compound & symmetry & system & method & remark & result \\
\hline
CH$_2$CH$_2$I(ads) on I-precovered Mo(110) with an I areal density of 5.3 × 10^14 cm⁻² & - & 1.12 nm² of surface per periodic cell & rev-vdW-DF2 & this method missed its lab check on clean surfaces; the layer rearranges into a higher form than its reference, and a lower one may exist; an adsorbed state may be short-lived & weakening of adsorption relative to the clean surface (positive if weaker) 0.63 eV \\
MoCl$_5$* + SiI$_3$* → MoCl$_4$* + SiClI$_3$* on Mo/Si-terminated t-MoSi$_2$(110) & - & - & RPBE//rev-vdW-DF2 & this method puts whole depositions too far uphill & energy change of the surface reaction, each species adsorbed on its own 0.05 eV \\
Ru(0001), with a quarter layer of O in hcp hollows (2×2) & - & band of the skeletal bend at N bonded to two C, Hf and Ru (one mode per cell) at the reacting site after the step Hf(NMe2)4 → Hf(NMe2)3* + NMe2*, 1.0 nm² cell & r2SCAN+rVV10 & not checked against measurements; the product may have lower forms & out-of-plane IR intensity per cell 1.6 km/mol \\
α-cristobalite SiO$_2$(101) with a single-silanol density of 4.9 nm⁻² & - & band of the skeletal bend at CH bonded to two C and Mg (mixed with the bend of CH bonded to two C and Mg; the higher in wavenumber of 2 such; 2 modes per cell) at the reacting site after the step O-SiMe3* + MgCp2 → O-Mg(C5H5)* + Si(C5H5)Me3 (earlier: SiMe3(NMe2) binds at O-H and loses NMe2 as HNMe2), cell covering 1.6 square nanometres & r2SCAN+rVV10 & the product may have lower forms & weight of the assigned motion in the band 54 % \\
Al & Fm$\bar{3}$m, no. 225 & Os diffusing by the vacancy mechanism, on the Al sublattice, in a pair with one Al vacancy & RPBE on r2SCAN geometries & the same calculation in r2SCAN missed its lab check on differences between solutes & diffusion activation energy at the equilibrium vacancy concentration 2.55 eV; Q at fixed vacancy concentration 2.00 eV \\
monoclinic HfO$_2$ & - & Rh$_{\mathrm{i}}$ defect, charge +2, spin 1/2, about Ci symmetry, nucleus: O with 3 Hf at 2.04 to 2.12 Å, 4.99 Å from the atom with the most spin, mean of 2 alike & DD-PBE0 on HSE06 geometries & - & isotropic hyperfine interaction with the oxygen-17 nucleus -0.95 MHz; anisotropic ¹⁷O hyperfine coupling constant b (A∥ = a + 2b) -0.62 MHz; ¹⁷O NQCC -0.76 MHz; net unpaired spin inside the atomic Voronoi polyhedron 0.003 electrons \\
O$_4$SiZr & I4$_1$/amd, no. 141 & F$_{\mathrm{O}}$-V$_{\mathrm{O}}$ pair, ground-state structure at each charge state q & DFT-HSE06 & its two charges lie on unlike sites or axes; not checked against measurements & (+/-) level relative to the valence band maximum 5.46 eV; dε(+1/-1)/dP, referenced to the VBM 9 meV/GPa; pressure derivative of the (+1/-1) level depth below the conduction-band minimum 19 meV/GPa \\
HF-induced splitting of GeH$_2$F-SiH$_3$ (SiGe model cluster) at its Ge–Si bond under aqueous conditions & - & with 3 extra water molecules treated explicitly, 1 mol L⁻¹ etchant, direct pathway involving no adduct & ωB97M-V/SMD//B3LYP-D4 & this method missed its lab check & ΔG of the reactant complex vs. separated reactants (25 °C) 20.5 kJ mol⁻¹; Gibbs energy at 25 °C of the activated complex (formation of Ge–F, rupture of Ge–Si, 3 hydrogen transfers) taking the separated reactants as zero 159.3 kJ mol⁻¹; ΔG$_{PC}$ relative to isolated reactants (T = 25 °C) -8.0 kJ mol⁻¹ \\
As vacancy near the Al$_2$O$_3$/Ga-terminated GaAs(001) interface & - & 7.6 Å into the GaAs from interface 1, the upper cation-terminated (001) face of GaAs against Al$_2$O$_3$, site bonded to 4 Ga & DFT-HSE06 & one site in one model & total spin magnetic moment (q = +1) 0.00 Bohr magnetons; closest Ga–Ga distance across the vacancy at charge +1 2.95 angstrom \\
rhombohedral AlLaO$_3$ & - & V$_{\mathrm{Al}}$ defect, total magnetic moment 3 μB for q = +2 and 2 μB for q = +1 & DD-r2SCAN & the same atoms are lower as another defect; the spin is unsure & (2+/+) level relative to the valence band maximum 1.08 eV; (2+/+) level's depth below the conduction band minimum 5.16 eV \\
diamond cubic Si & Fd$\bar{3}$m, no. 227 & Au$_{\mathrm{Si}}$-Mn$_{\mathrm{i}}$ pair, charge -1, spin 5/2, about C3v symmetry, nucleus: Au with 4 Si at 2.33 to 2.43 Å and 1 Mn at 2.52 Å, part of the defect, 2.52 Å from the atom with the most spin & r2SCAN on HSE06 geometries & sensitive to the k-mesh & net unpaired spin inside the atomic Voronoi polyhedron 0.055 electrons \\
the reaction SiH3Cl* → SiH3* + Cl* on Si-terminated IrSi(011) (axes b < a < c) precovered with 7.6 Si per nm² & - & 1.57 nm² cell & harmonic transition-state theory on r2SCAN+rVV10//rev-vdW-DF2 & the same calculation in rev-vdW-DF2 missed its lab check on clean surfaces' barriers; the surface itself rearranges & log10 of the reverse rate coefficient in s⁻¹ per surface site at 300 °C, for unit coverages of the reacting species -2.6 \\